sodium tantalum chloride (R3̄) by DFT-PBE → bulk modulus 7 GPa
TiOI (Pmmn) by r²SCAN+U+rVV10 → density 4.88 g/cm³, energy above competing phases 16 meV/atom
RbNaMoO4 (P3) by DFT-r2SCAN → computed least direct gap 4.95 eV
CrAsO4 (Pnma) by DFT-r2SCAN → largest atomic moment 2.38 μB, magnetisation 0.00 T, lead of parallel spins over the best other order -1 meV per magnetic atom
FeGdMn (Imma) by DFT-r2SCAN → density 7.95 g/cm³, cohesive energy 3.92 eV/atom, states at Fermi level 1.00 per eV per atom
copper metavanadate (P1̄) by r²SCAN+U (remark: the magnetic order is undecided) → net moment 0.0 μB per atom
cesium hexafluoroniobate (P6₃/mmc) by DFT-HSE06 → net moment 0.0 μB per atom
AsNiU (P6₃/mmc) by DFT-r2SCAN → energy above competing phases 2 meV/atom
Gd₂O₅Pd₂ (P4₂/m) by DFT-r2SCAN → largest atomic moment 6.85 μB, magnetisation 0.00 T, lead of parallel spins over the best other order -2 meV per magnetic atom
LiPd2F6 (C2/c) by DFT-r2SCAN → energy of formation -1.8 eV per atom
CuKSe₃Zr (Cmcm) by DFT-r2SCAN → density 4.90 g/cm³, cohesive energy 4.33 eV/atom
MgC2 (P42/mnm) by DFT-PBE → volume 13 Å³ per atom
As₂CoMn₂ (Ibam) by DFT-r2SCAN → net moment 1.4 μB per atom
LuY3W2O12 (P2/c) by r²SCANh → net moment 0.0 μB per atom
F₄Li₆O (R3̄m) by r²SCAN+rVV10 → density 2.25 g/cm³, energy above competing phases 48 meV/atom, cohesive energy 4.29 eV/atom
Co₉H (I4/mmm), transition: Curie by PBE force theorem → Curie-Weiss temperature by the force theorem 1514 K, magnon bandwidth by the force theorem 687 meV, spin-wave stiffness by the force theorem 604 meV Å²
TlOBr (R-3m) by r²SCAN+rVV10 → density 8.14 g/cm³, cohesive energy 2.93 eV/atom
BrCl₂Y₂ (C2/m) by r²SCAN+rVV10 → volume 26 Å³ per atom
CoFeSb₂Zr₂ (P4̄m2) by DFT-r2SCAN → density 7.84 g/cm³, energy above competing phases 61 meV/atom, cohesive energy 4.90 eV/atom, states at Fermi level 0.30 per eV per atom
CoMnP (P6̄2m) by DFT-r2SCAN → density 7.09 g/cm³, cohesive energy 4.39 eV/atom, states at Fermi level 0.36 per eV per atom
TlCu2TaS4 (Ama2) by DFT-r2SCAN → net moment 0.0 μB per atom
As₂Au₃CsRb₂ (R3̄m) by DFT-HSE06 → computed band gap 1.7 eV
Ge₂MnNdNi (Cccm) by DFT-r2SCAN → energy of formation -0.6 eV per atom
B₄Cu₂Li₇Rh₅ (Cmmm) by DFT-r2SCAN → net moment 0.0 μB per atom
clinopyroxene CoGe₂O₆Sr by PBEsol+DMFT at 600 K, paramagnetic → largest instantaneous local moment along one axis by DMFT 2.90 μB, paramagnet's largest lasting local moment along one axis by DMFT 2.9 μB, gap of the paramagnet by DMFT 2.8 eV
Bi₃LaO₂Se₄ (R3m) by HSE06+D3 → computed band gap 1.3 eV
K₂Ni₃O₄ (Fddd) by r²SCAN+rVV10 → energy of formation -1.3 eV per atom
ilmenite silver bismuthate by DFT-PBE → net moment 0.0 μB per atom
Co₂EuKO₆ (P4/mmm) by DFT-r2SCAN → largest atomic moment 6.10 μB, magnetisation 0.09 T, size of the spin polarisation at Fermi level 60 %, lead of parallel spins over the best other order -31 meV per magnetic atom
K5Co2F12 (P-1) by r²SCAN+U → volume 15 Å³ per atom
LaP (P63/mmc), no spin by DFT-PBE → energy of formation -1.4 eV per atom [observed: LaP (NaCl type, Fm-3m): formation enthalpy = -72.2 kcal/mol]
CsGaS₃Zn (C222₁) by DFT-HSE06 → computed band gap 4.0 eV